Computed values

Au2AgZn in P4/mmm, neutral Ag-on-Au antisite, 32-atom cell
functional: HSE
electronic density of states near the Fermi level (within about 0.4 eV): 0.224 states/eV per atom

La2Ir3NiP4 in P-4m2
functional: HSE
electronic density of states near the Fermi level (within about 0.4 eV): 0.379 states/eV per atom

monoclinic HgSn3SbP(010) surface in P2_1/m, 7.9 Å thick layer
functional: GGA-PBEsol
work function Φ: 4.32 eV

tetradymite-type Sb2SeTe2
functional: SOGGA
calculated ε(lowest unoccupied) − ε(highest occupied): 0.046 eV

monoclinic Ga3AlSiO8 in Cm, O-site Cl (site 2 of 8), 1/16 substitution
functional: GGA-PBEsol
energy of substitution: 5.39 eV

orthorhombic Fe3Ni2 in Pmna
functional: PET-OMat-S (machine-learned potential)
modulus of rigidity (Hill average): 59.94 GPa
Young's modulus (Voigt–Reuss–Hill average): 161.1 GPa
ν (Hill average): 0.344
longitudinal sound velocity vl (polycrystalline): 5.511 km/s
transverse acoustic velocity vT in polycrystalline form: 2.688 km/s
Debye temperature from elastic wave velocities: 399.4 K
experiment: Fe0.60Ni0.40 (alloy, Fm-3m): shear modulus 72 GPa (paramagnetic-state modulus)

Ba3NiRu2Ir3Sb6 in F222
functional: PET-OMat-S (machine-learned potential)
heat of formation: -0.45 eV atom⁻¹

ZnBi2MnO6 in R3, Cd substituting for Zn, 1 in 4
functional: r²SCAN
energy of substitution: 1.10 eV

orthorhombic NbCo6Al5(010) surface in Cmmm, 12.2 Å thick layer
functional: r²SCAN
remark: doubtful
work function Φ: 4.69 eV

In2Ga3P3As2 in Cm, Cd substituting for Ga (site 2 of 3), 1 in 9
functional: GGA-PBEsol
calculated max. energy gap near EF: 0.219 eV
calculated ε(lowest unoccupied) − ε(highest occupied): 0.000 eV

triclinic TiTa2Si4Ge2 in P1
functional: v2-sregTM
calculated band gap Eg: 0.00 eV

Rh6NiPt in Cmmm
functional: r²SCAN
ν (Hill average): 0.277
longitudinal sound velocity vl (polycrystalline): 5.836 km/s
transverse acoustic velocity vT in polycrystalline form: 3.242 km/s
Debye temperature from elastic wave velocities: 450.0 K

tetragonal Y4AgAl3(110) surface in P4/mmm, 5.0 Å thick layer
functional: PET-MAD-S 1.6 (machine-learned potential)
E_surf: 1.15 J m-2

trigonal Ir5Co9 in P3m1, Co-site Mn (site 2 of 9), 11.1% Mn doping
functional: PBEsol+DMFT
largest lasting magnetic moment of any d shell in the paramagnetic regime: 0.867 Bohr magnetons
largest instantaneous d-shell magnetic moment: 2.139 Bohr magnetons

cubic Cs2RbAlCl6 in Fm-3m, neutral Cl self-interstitial, periodic cell with 30 atoms
functional: HSE
greatest distance moved by any host atom: 0.810 Å

hexagonal Nb4B2SnGe in P-6m2
functional: BEEF-vdW
remark: doubtful: it includes the strain energy of another functional's geometry
heat of formation: -0.47 eV atom⁻¹

rhombohedral YBiO3 in R-3
functional: GGA-PBEsol
V/N: 15.2 Å^3/atom

tetragonal SrPdP in I4_1md, P-site Cl, 1/10 substitution
functional: r²SCAN
energy of substitution: -0.74 eV

InS, Sn substituting for In in a sheet, 1 in 18
functional: GGA-PBEsol
remark: doubtful
total magnetization of the cell: 0.500 Bohr magnetons
largest local magnetic moment (spin contribution): 0.066 Bohr magnetons

monoclinic Co2RhPd12 in C2/m
functional: SevenNet-0 (machine-learned potential)
transverse acoustic velocity vT in polycrystalline form: 2.106 km/s
Debye temperature from elastic wave velocities: 287.1 K

hcp Au in P63/mmc, (11-20) surface, 4.3 Å film
functional: GGA-PBEsol
E_surf: 1.24 J m-2
experiment: Au (Fm-3m): mean surface energy 1.41 J/m² (at melting point, in vacuum, zero creep)

tetragonal Ag5Al3 in P-4m2
functional: OFR2
electronic density of states near the Fermi level (within about 0.4 eV): 0.272 states/eV per atom

Au2Al, slab cut parallel to the (110) plane, approximately 10 Å thick
functional: HSE12s
calculated band gap Eg: 0.00 eV

monoclinic PbSnS2(010) surface in C2/m, 10.3 Å thick layer
functional: HISS
electron affinity (EA): 4.13 eV